B3LYP run on Ba7ScTa16O48 [Cm] finished: formation energy = -3.28 eV/atom